Calculated properties

At the PBE+D3(BJ) level, trigonal MoNbS2Se2 [P3m1, No. 156] shows a cell parameter a of 3.285 Å, a c of 12.24 Å, a D_calc of 5.963 g/cc and an average nearest-neighbour interatomic distance of 2.474 Å.
At the DFT (PBE) level, orthorhombic VFeP [Pnma, No. 62] shows a cell parameter a of 5.884 Å, a lattice parameter b of 3.491 Å and a c of 6.683 Å.